* amorphous InGaZnO4, O atom (of a hydroxyl; neighbours Zn at 2.00 Å (which has 5 O), Zn at 2.07 Å (4 O), In at 2.16 Å (6 O); H at 0.994 Å; 0.99 Å from the defect) at interstitial H (charge +1; as a hydroxyl; nearest metals Zn at 2.3 Å, Zn at 2.4 Å, Zn at 2.5 Å, In at 2.5 Å and In at 2.7 Å): HSE06 ΔSCF on r²SCAN geometries (remark: a learned potential made the glass; without the cell's charged background, about 0.2 eV higher per unit of positive charge) oxygen 1s core-level binding energy minus its mean value in the film without defects 1.12 eV